Crystal & Symmetry & Case & Functional & Remark & Result \\
\hline
barium copper platinum germanide (Ba2CuPtGe6) & Amm2, #38 & - & DFT (LDA) & - & volume 20 Å3/atom \\
barium palladium antimonide (BaPdSb) & P-6m2, #187 & on the lattice of BaPdAs & DFT-r2SCAN & - & average nearest-neighbor distance 2.835 Å; average nearest-neighbor distance at the 3-coordinate Sb site 2.519 Å \\
SnPS3 & R-3 & - & mBEEF & - & calculated energy band gap 1.9 eV \\
Cd3TeS2 & C2, #5 & - & DFT-HSE06 & doubtful & calculated energy band gap 1.2 eV \\